formula	space group	method	result	observed
spinel MnV2O4	-	r²SCAN+U	net magnetization 0.1 Bohr magnetons per atom	saturation moment per atom 0.293 μB (spinel, 4 K)
LiUOsO6 (lithium uranium osmium oxide)	P-31c, trigonal	r²SCAN+U	net magnetization 0.0 Bohr magnetons per atom	-
CuBrCl	Cm	constrained RPA (on PBEsol's bands without spin)	U_cRPA (frontier d bands) 2.5 eV; cRPA U/W ratio of the frontier d bands 2.75; ion-to-ion electron-transfer cost over the orbitals' spread due to hopping 2.75	-
YbC6	P63/mmc	r2SCAN	elastic shear modulus 116 GPa; tensile modulus 285 GPa	-
SrZnSi2O6	I4/m, tetragonal	PBE	calculated direct band gap 3.75 eV	-
UMnC2 (uranium manganese carbide)	Pnma, orthorhombic	r²SCAN+rVV10	density ρ 11.31 g/cm³; energy above the convex hull of competing phases 39 meV/atom; cohesive energy (E_coh) 6.41 eV/atom; density of states at the Fermi level 0.66 per eV per atom	-
Cs2NiI6 (cesium nickel iodide)	Fm-3m, cubic	r²SCAN+rVV10	calculated VBM–CBM gap 0.0 eV	-
K3As	Fm-3m	r²SCAN+rVV10	formation energy from the elements -0.4 eV/atom	K3As (P63/mmc): formation enthalpy -186.2 kJ/mol (298 K)
Mo5O14Cl2	Pc, monoclinic	r²SCAN+rVV10	density ρ 4.13 g/cm³; energy above the convex hull of competing phases 7 meV/atom; cohesive energy (E_coh) 5.44 eV/atom	-
LiAgIn2Te4 (lithium silver indium telluride)	P-42c, tetragonal	r2SCAN	calculated direct band gap 0.93 eV	-
RbAlMo2O8	P-3	r2SCAN	incompressibility 17 GPa	-
CsNaThF6 (cesium sodium thorium fluoride)	F-43m, cubic	HSE06	calculated VBM–CBM gap 8.7 eV	-